Computed values

Compound & Symmetry & Theory & Density [g cm⁻³] & DOS(E_F) [per eV per atom] \\
\hline
LaFe2O5 & Pbam & r2SCAN+U & 5.60 & 0.183 \\